Calculated properties

Within HISS, the (001) surface of TiPd2 (space group I4/mmm) (12.9 Å film) is found to have a work function of 4.56 eV.

The point defect B(Se) in a sheet of ordered PdTeSe₀.₅S₀.₅ (1 in every 4 substituted) was studied in r²SCAN+D3(BJ) (remark: doubtful), where its work function equals 6.26 eV.

A film with its surfaces parallel to the (110) planes of In₂AuPd (≈12-Å-thick layer) was studied in mBEEF, where its work function equals 4.59 eV.

Within r2SCAN, the (11-20) surface of Ag3Cu (space group R-3m) (12.7 Å film) is found to have a work function of 4.07 eV.